First-principles data

Q: What does r²SCAN+rVV10 with HSE06 band edges give for FeAl3Si2(001) (Pbcn) on MgO(100) (Fm-3m) (remark: this method failed a lab check: a barrier's change between two metals on one substrate)?
A: The n-type Schottky barrier height is 2.55 eV and the p-type Schottky barrier height is 4.14 eV.

Q: What does r²SCAN with HSE06 band edges give for Ho on top of ZnS(110) (remark: this method failed a lab check: a barrier's change between two contacts on one III–V crystal; this method failed a lab check: a barrier's change between two nitrides or other such compounds on Si or Ge; 4f levels left out)?
A: The n-type Schottky barrier height is 0.787 eV and the p-type Schottky barrier height is 2.57 eV.

Task: estimate the r²SCAN+rVV10 with HSE06 band edges result for NbAu2(10-11) (P6/mmm) on AlGaN2(010) (Pmc2_1) [wurtzite (10-10)] (remark: this method failed a lab check: a barrier's change between two metals on one substrate).
Answer: n-type Schottky barrier height 1.98 eV and p-type Schottky barrier height 2.41 eV

Task: estimate the r²SCAN+rVV10 with HSE06 band edges result for P4/nmm HfSiS(001) on Fm-3m Na2S(110) (remark: this method failed a lab check: a barrier's change between two metals on one substrate).
Answer: n-type Schottky barrier height 2.30 eV and p-type Schottky barrier height 1.28 eV

Task: estimate the r²SCAN+rVV10 with HSE06 band edges result for TbZn(100) (Pm-3m) on CaS(100) (Fm-3m) (remark: this method failed a lab check: a barrier's change between two metals on one substrate; 4f levels left out).
Answer: n-type Schottky barrier height 0.266 eV and p-type Schottky barrier height 3.13 eV

Task: estimate the r²SCAN with HSE06 band edges result for PtGe2 on InAs(110) (remark: this method failed a lab check: a barrier's change between two contacts on one III–V crystal; this method failed a lab check: a barrier's change between two nitrides or other such compounds on Si or Ge).
Answer: n-type Schottky barrier height -0.244 eV and p-type Schottky barrier height 0.493 eV

Task: estimate the r²SCAN with HSE06 band edges result for Cu on top of InAs(110) (remark: this method failed a lab check: a barrier's change between two contacts on one III–V crystal; this method failed a lab check: a barrier's change between two nitrides or other such compounds on Si or Ge).
Answer: n-type Schottky barrier height -0.485 eV and p-type Schottky barrier height 0.735 eV
In the lab, Cu on InAs shows a Schottky barrier for holes of 0.38 eV ((110) face, 80 K, p-type, atomically clean or etched surface).

Q: What does r²SCAN+rVV10 with HSE06 band edges give for K(110) bonded to ZrO2(−111) (baddeleyite type)?
A: The n-type Schottky barrier height is 0.417 eV.

Q: What does r²SCAN+rVV10 with HSE06 band edges give for SiTe2(0001) (P-3m1) on Li2Se(111) (Fm-3m) (remark: this method failed a lab check: a barrier's change between two metals on one substrate)?
A: The n-type Schottky barrier height is 3.37 eV and the p-type Schottky barrier height is 0.302 eV.

Q: What does r²SCAN with HSE06 band edges give for Ti5Si3 on top of Si(110)?
A: The n-type Schottky barrier height is 0.316 eV and the p-type Schottky barrier height is 0.803 eV.

Task: estimate the r²SCAN+rVV10 with HSE06 band edges result for Pt(001) bonded to Sr-terminated orthorhombic perovskite-type SrHfO3(010).
Answer: n-type Schottky barrier height 2.91 eV

Q: What does r²SCAN+rVV10 with HSE06 band edges give for Al(100) (Fm-3m) on ZnGa2O4(100) (Fd-3m), lattice match 2 (remark: this method failed a lab check: a barrier's change between two metals on one substrate)?
A: The n-type Schottky barrier height is 0.178 eV and the p-type Schottky barrier height is 4.24 eV.

Q: What does r²SCAN with HSE06 band edges give for WC on GaAs(110) (remark: this method failed a lab check: a barrier's change between two contacts on one III–V crystal; this method failed a lab check: a barrier's change between two nitrides or other such compounds on Si or Ge)?
A: The n-type Schottky barrier height is 0.564 eV and the p-type Schottky barrier height is 0.662 eV.

Q: What does r²SCAN+rVV10 with HSE06 band edges give for Fm-3m Au(110) on Pnma YScO3(001) (remark: this method failed a lab check: a barrier's change between two metals on one substrate)?
A: The n-type Schottky barrier height is 4.25 eV and the p-type Schottky barrier height is 2.06 eV.

Task: estimate the r²SCAN+rVV10 with HSE06 band edges result for Cu(111) (Fm-3m) on MgF2(110) (P4_2/mnm) (remark: this method failed a lab check: a barrier's change between two metals on one substrate).
Answer: n-type Schottky barrier height 2.95 eV and p-type Schottky barrier height 6.68 eV

Q: What does r²SCAN+rVV10 with HSE06 band edges give for RuO2(110) (P4_2/mnm) on CdF2(110) (Fm-3m), lattice match 2 (remark: this method failed a lab check: a barrier's change between two metals on one substrate)?
A: The n-type Schottky barrier height is 0.468 eV and the p-type Schottky barrier height is 4.76 eV.

Task: estimate the r²SCAN+rVV10 with HSE06 band edges result for YPt2(110) (Fd-3m) on YTaO4(001) (P2/c) (remark: this method failed a lab check: a barrier's change between two metals on one substrate).
Answer: n-type Schottky barrier height 1.39 eV and p-type Schottky barrier height 4.24 eV

Q: What does r²SCAN+rVV10 with HSE06 band edges give for Im-3m Mo(111) on P63/mmc BN(0001), fit 2 (remark: this method failed a lab check: a barrier's change between two metals on one substrate)?
A: The n-type Schottky barrier height is 1.71 eV and the p-type Schottky barrier height is 3.81 eV.

Q: What does r²SCAN+rVV10 with HSE06 band edges give for TiN(100) (Fm-3m) on Sr2B2O5(001) (P2_1/c) (remark: this method failed a lab check: a barrier's change between two metals on one substrate)?
A: The n-type Schottky barrier height is 1.30 eV and the p-type Schottky barrier height is 4.87 eV.

Q: What does r²SCAN+rVV10 with HSE06 band edges give for FeSn(0001) (P6/mmm) on CaI2(0001) (P-3m1) (remark: this method failed a lab check: a barrier's change between two metals on one substrate)?
A: The n-type Schottky barrier height is 1.82 eV and the p-type Schottky barrier height is 2.46 eV.

Q: What does r²SCAN+rVV10 with HSE06 band edges give for YSb(100) (Fm-3m) on SrS(100) (Fm-3m), lattice match 2 (remark: this method failed a lab check: a barrier's change between two metals on one substrate)?
A: The n-type Schottky barrier height is 1.53 eV and the p-type Schottky barrier height is 1.89 eV.

Q: What does r²SCAN+rVV10 with HSE06 band edges give for Mo3B2(201) (P4/mbm) on AlSb(110) (F-43m) (remark: this method failed a lab check: a barrier's change between two metals on one substrate)?
A: The n-type Schottky barrier height is 0.960 eV and the p-type Schottky barrier height is 0.594 eV.

Q: What does r²SCAN with HSE06 band edges give for V3Si on top of ZnS(110) (remark: this method failed a lab check: a barrier's change between two contacts on one III–V crystal; this method failed a lab check: a barrier's change between two nitrides or other such compounds on Si or Ge)?
A: The n-type Schottky barrier height is 1.98 eV and the p-type Schottky barrier height is 1.37 eV.

Task: estimate the r²SCAN+rVV10 with HSE06 band edges result for YPt2(100) (Fd-3m) on BeS(100) (F-43m) (remark: this method failed a lab check: a barrier's change between two metals on one substrate).
Answer: n-type Schottky barrier height 1.25 eV and p-type Schottky barrier height 2.83 eV